* (110)-oriented CoAl7 surface (space group P2/m), 4.8 Å film: PET-OMat-S (machine-learned potential) surface energy σ 0.71 J/m2